DFT results

Task: estimate the r2SCAN-D4//ωB97X-D3(BJ) result for the gas-phase dissociation SiMe2(nPr) → SiMe2 + nPr (remark: not checked against measurements).
Answer: energy required to break the bond at T = 0 K 2.61 eV

Task: estimate the PBE0-D3(BJ)//ωB97X-D3(BJ) result for the reaction CClBrI2(g) → CBrI2(g) + Cl(g) (remark: not checked against measurements).
Answer: energy required to break the bond at T = 0 K 2.74 eV

Q: What does CCSD(T)//ωB97X-D3(BJ) give for the gas-phase dissociation TaMe → Ta + CH3 (remark: not checked against measurements; an atom's spin-orbit lowering may be too small)?
A: The energy required to break the bond at T = 0 K is 2.44 eV.

Q: What does B2GP-PLYP-D3(BJ)//ωB97X-D3(BJ) give for the gas-phase dissociation CoBr3 → CoBr2 + Br (remark: not checked against measurements)?
A: The energy required to break the bond at T = 0 K is 1.30 eV.

Q: What does PBE0-D3(BJ)//ωB97X-D3(BJ) give for the dissociation of gaseous Ni(OH)2 into Ni(OH) and OH (remark: not checked against measurements)?
A: The energy required to break the bond at T = 0 K is 4.03 eV.

Q: What does ωB97M-V//ωB97X-D3(BJ) give for the reaction CHF2CH2(g) → CHF2CH(g) + H(g) (parent molecule: 2,2-difluoroethyl radical) (remark: not checked against measurements)?
A: The energy required to break the bond at T = 0 K is 4.73 eV.

Q: What does r2SCAN-D4//ωB97X-D3(BJ) give for the reaction TaOCl3(g) → TaCl3(g) + O(g) (remark: not checked against measurements; a ground state's spin is unsure)?
A: The energy required to break the bond at T = 0 K is 8.26 eV.

Q: What does r2SCAN-D4//ωB97X-D3(BJ) give for the gas-phase dissociation Hf(NMe2)3(OMe) → Hf(NMe2)3 + OCH3 (remark: not checked against measurements)?
A: The energy required to break the bond at T = 0 K is 5.04 eV.

Task: estimate the ωB97M-V//ωB97X-D3(BJ) result for the dissociation of gaseous CrF into Cr and F atoms (remark: not checked against measurements).
Answer: energy required to break the bond at T = 0 K 4.97 eV

Q: What does CCSD(T)//ωB97X-D3(BJ) give for the reaction SbCl2I(g) → SbCl2(g) + I(g) (remark: not checked against measurements)?
A: The energy required to break the bond at T = 0 K is 2.10 eV.

Q: What does ωB97M-V//ωB97X-D3(BJ) give for the gas-phase dissociation TeH(NEtMe) → Te(NEtMe) + H (remark: not checked against measurements)?
A: The energy required to break the bond at T = 0 K is 2.51 eV.

Q: What does B2GP-PLYP-D3(BJ)//ωB97X-D3(BJ) give for the reaction CF3CH=CF2(g) → CF2CHCF2(g) + F(g) (parent molecule: 1,1,3,3,3-pentafluoropropene) (remark: not checked against measurements)?
A: The energy required to break the bond at T = 0 K is 4.98 eV.

Task: estimate the CCSD(T)//ωB97X-D3(BJ) result for the reaction AsCl2Br(g) → AsCl2(g) + Br(g) (remark: not checked against measurements).
Answer: energy required to break the bond at T = 0 K 2.53 eV

Q: What does B2GP-PLYP-D3(BJ)//ωB97X-D3(BJ) give for the gas-phase dissociation SiMe3(acac) → SiMe3 + acac (acac: acetylacetonato) (remark: not checked against measurements)?
A: The energy required to break the bond at T = 0 K is 4.28 eV.

Q: What does PBE0-D3(BJ)//ωB97X-D3(BJ) give for the gas-phase dissociation WCpH → WH + Cp (remark: not checked against measurements)?
A: The energy required to break the bond at T = 0 K is 3.99 eV.

Q: What does ωB97M-V//ωB97X-D3(BJ) give for the gas-phase dissociation BH2(OH) → BH(OH) + H (remark: not checked against measurements)?
A: The energy required to break the bond at T = 0 K is 4.46 eV.

Q: What does B2GP-PLYP-D3(BJ)//ωB97X-D3(BJ) give for the gas-phase dissociation Hf(OMe)4(NCMe) → Hf(OMe)4 + MeCN (NCMe: acetonitrile) (remark: not checked against measurements)?
A: The energy required to break the bond at T = 0 K is 0.32 eV.

Task: estimate the CCSD(T)//ωB97X-D3(BJ) result for the gas-phase dissociation Se(vinyl) → Se + C2H3 (remark: not checked against measurements).
Answer: energy required to break the bond at T = 0 K 3.12 eV

Task: estimate the r2SCAN-D4//ωB97X-D3(BJ) result for the gas-phase dissociation MoOClI → MoClI + O (remark: not checked against measurements).
Answer: energy required to break the bond at T = 0 K 6.73 eV

Task: estimate the ωB97M-V//ωB97X-D3(BJ) result for the gas-phase dissociation i-C3F7I → i-C3F7 + I (parent molecule: heptafluoro-2-iodopropane) (remark: not checked against measurements).
Answer: energy required to break the bond at T = 0 K 2.09 eV

Task: estimate the ωB97M-V//ωB97X-D3(BJ) result for the gas-phase dissociation RhCp(py) → RhCp + pyridine (py: pyridine) (remark: not checked against measurements).
Answer: energy required to break the bond at T = 0 K 1.88 eV

Q: What does CCSD(T)//ωB97X-D3(BJ) give for the gas-phase dissociation CrBr3 → CrBr2 + Br (remark: not checked against measurements; some of this molecule's thresholds have a large triples correction)?
A: The energy required to break the bond at T = 0 K is 2.27 eV.

Task: estimate the r2SCAN-D4//ωB97X-D3(BJ) result for the gas-phase dissociation Ta(NEt)Br3 → TaBr3 + NEt (remark: not checked against measurements; a ground state's spin is unsure).
Answer: energy required to break the bond at T = 0 K 6.17 eV

Q: What does B2GP-PLYP-D3(BJ)//ωB97X-D3(BJ) give for the gas-phase dissociation GaMe(nPr) → GaMe + nPr (remark: not checked against measurements)?
A: The energy required to break the bond at T = 0 K is 1.23 eV.

Task: estimate the PBE0-D3(BJ)//ωB97X-D3(BJ) result for the reaction SiF3Cl(g) → SiF2Cl(g) + F(g) (remark: not checked against measurements).
Answer: energy required to break the bond at T = 0 K 6.62 eV

Task: estimate the PBE0-D3(BJ)//ωB97X-D3(BJ) result for the gas-phase dissociation InMe(OMe)2 → InMe(OMe) + OCH3 (remark: not checked against measurements).
Answer: energy required to break the bond at T = 0 K 2.85 eV

Q: What does PBE0-D3(BJ)//ωB97X-D3(BJ) give for the gas-phase dissociation ZrMe3 → ZrMe2 + CH3 (remark: not checked against measurements; a ground state's spin is unsure)?
A: The energy required to break the bond at T = 0 K is 3.10 eV.

Task: estimate the ωB97M-V//ωB97X-D3(BJ) result for the gas-phase dissociation MoCl5(SMe2) → MoCl4(SMe2) + Cl (remark: not checked against measurements).
Answer: energy required to break the bond at T = 0 K 1.53 eV

Task: estimate the ωB97M-V//ωB97X-D3(BJ) result for the dissociation of gaseous RhO(OH) into RhO and OH (remark: not checked against measurements).
Answer: energy required to break the bond at T = 0 K 3.03 eV

Task: estimate the r2SCAN-D4//ωB97X-D3(BJ) result for the dissociation of gaseous CoF2(NH2) into CoF2 and NH2 (remark: not checked against measurements).
Answer: energy required to break the bond at T = 0 K 2.15 eV

Q: What does r2SCAN-D4//ωB97X-D3(BJ) give for the reaction CHF2OCH3(g) → CH3OCF2(g) + H(g) (parent molecule: difluoromethyl methyl ether) (remark: not checked against measurements)?
A: The energy required to break the bond at T = 0 K is 4.15 eV.

Q: What does r2SCAN-D4//ωB97X-D3(BJ) give for the gas-phase dissociation WCp2H2 → WCpH2 + Cp (remark: not checked against measurements; a ground state's spin is unsure)?
A: The energy required to break the bond at T = 0 K is 5.31 eV.